First-principles data

HSE06+SOC gives monoclinic Ag2HgSnTe3S (space group No. 8) a undoped conductivity over relaxation time (300 K) of 0.00017 ×10¹⁸ per Ω m s, a undoped conductivity over relaxation time (600 K) of 0.035 ×10¹⁸ per Ω m s and a undoped conductivity over relaxation time (900 K) of 0.29 ×10¹⁸ per Ω m s.
r²SCAN+SOC gives orthorhombic InS (indium monosulfide) (space group No. 58) a undoped conductivity over relaxation time (900 K) of 0.00011 ×10¹⁸ per Ω m s.
r²SCAN+SOC predicts that monoclinic BaCuN (space group No. 15) (remark: The undoped crystal's own electrons and holes change the coefficient by 10 μV/K or more up to 10²⁰ per cm³ at 300 K, up to 10²⁰ at 600 K and up to 10²¹ at 900 K, and the second set's often at heavier doping and lower temperature too. Those values, of which some even have their sign reversed, hang on the gap, and on giving electrons and holes the same relaxation time. r2SCAN can close a real gap. HSE06 gives these bands a gap of 0.55 eV) has a undoped conductivity over relaxation time (third, 300 K) of 0.97 ×10¹⁸ per Ω m s, a undoped conductivity over relaxation time (third, 600 K) of 2.5 ×10¹⁸ per Ω m s and a undoped conductivity over relaxation time (third, 900 K) of 4.6 ×10¹⁸ per Ω m s.
HSE06+SOC predicts that monoclinic BaSn2S3 (space group No. 11) has a undoped conductivity over relaxation time (900 K) of 6.5e-05 ×10¹⁸ per Ω m s.